First-principles data

We ran GGA-PBEsol on Li substituting for Zn in YHfZn2 (P4/mmm) (1 in 16) and found that its substitution energy is 0.9 eV. When a palladium dopant on a platinum site in Hf1 Mg1 Pt2 Sr1 (I$\bar{4}$m2) (1 in 10) is calculated with r²SCAN, the substitution energy is 1.0 eV. We ran SCAN+rVV10 on a bismuth dopant on a sulfur site in silver thioarsenate (I$\bar{4}$2m) (1 in 32) (remark: doubtful: it includes the strain energy of another functional's geometry) and found that its substitution energy is 1.7 eV. When Fe substituting for Mn (site 1 of 2) in Cs2Mn3Se4 (Ibam) (1 in 12) is calculated with HSE (remark: not the ground state), the substitution energy is 0.8 eV. We ran r²SCAN on a nickel dopant on a copper site in Cu4 Ga1 La1 (F$\bar{4}$3m) (1 in 16) and found that its substitution energy is 0.1 eV. We ran GGA-PBEsol on Cl substituting for Se in Hg2Zn2SeTe3 (R3m) (1 in 4) and found that its substitution energy is 0.2 eV. When an arsenic dopant on a selenium site in Cd1 Hg1 Se2 (I$\bar{4}$2d) (1 in 16) is calculated with r²SCAN, the substitution energy is 1.7 eV. We ran GGA-PBEsol on an iron dopant on a zinc site in ilmenite-type zinc metastannate (R$\bar{3}$) (1 in 8) (remark: doubtful) and found that its substitution energy is 1.4 eV. When a lead dopant on an indium site (next to 2 Ir) in Ba1 In4 Ir1 (Pmma) (1 in 16) is calculated with SevenNet-l3i5 (machine-learned potential), the substitution energy is 0.7 eV. When a bismuth dopant on a platinum site in Pt1 Sb1 Te1 (P2$_1$3) (1 in 8) is calculated with r²SCAN, the substitution energy is 2.2 eV. We ran GGA-PBEsol on a molybdenum dopant on a tantalum site in Mg2 N3 Ta1 (C2/m) (1 in 6) and found that its substitution energy is 2.9 eV. When a strontium dopant on a barium site in Ba2 O9 Ti5 (P4/mmm) (1 in 4) is calculated with r²SCAN, the substitution energy is -0.1 eV. When Y substituting for Sn in α-SnO (P4/nmm) (1 in 16) is calculated with HSE06+D3(BJ), the substitution energy is -3.6 eV. We ran r²SCAN on Bi substituting for Co in TiCoSi (P-62m) (1 in 9) and found that its substitution energy is 4.0 eV. We ran LDA on a gallium dopant on a tin site in Pb1 S2 Sn1 (R3m) (1 in 7) (remark: doubtful: it includes the strain energy of another functional's geometry) and found that its substitution energy is 0.4 eV. We ran r²SCAN on a gold dopant on an iridium site (site 2 of 2) in Fe1 Ir6 W1 (P4/mmm) (1 in 24) and found that its substitution energy is 1.2 eV. We ran r²SCAN on a lead dopant on an indium site (site 3 of 3) in Ga1 In6 N8 Y1 (P$\bar{4}$2m) (1 in 12) and found that its substitution energy is 1.9 eV. When a rhodium dopant on an indium site in Ni3Sn-type Ni$_3$In (1 in 6) is calculated with GGA-PBEsol, the substitution energy is 0.7 eV. When Er substituting for Ti in Ba2TiO4 (P21/c) (1 in 4) is calculated with GGA-PBEsol, the substitution energy is 3.3 eV. When an arsenic dopant on a selenium site (site 5 of 5) in Cd3 Mg3 Se5 Te1 (P3m1) (1 in 20) is calculated with GGA-PBEsol, the substitution energy is 2.8 eV. We ran HSE on Mo substituting for Nb in Ca2Nb2O7 (Fd-3m) (1 in 8) (remark: doubtful: it includes the strain energy of another functional's geometry) and found that its substitution energy is 3.5 eV. We ran OFR2 on a bismuth dopant on a selenium site in Pt1 S2 Se2 Zr1 (P$\bar{3}$m1) (1 in 8) (remark: doubtful: it includes the strain energy of another functional's geometry) and found that its substitution energy is 1.0 eV. We ran HSE06+D3(BJ) on a nitrogen dopant on a sulfur site (site 6 of 10) in S10 Sn2 Ti2 Zr1 (P3m1) (1 in 30) (remark: doubtful: it includes the strain energy of another functional's geometry) and found that its substitution energy is 3.1 eV. When a titanium dopant on an arsenic site (3-fold site) in arsenic(III) selenide (C2/m) (1 in 12) is calculated with BEEF-vdW, the substitution energy is -1.9 eV.